Crystal & Symmetry & Functional & CIE L* & Color coordinate a* & b* & CIE 1976 a,b chroma \\
\hline
CrAlB$_4$ & #71 & r²SCAN & 69 & 1 & -2 & 2 \\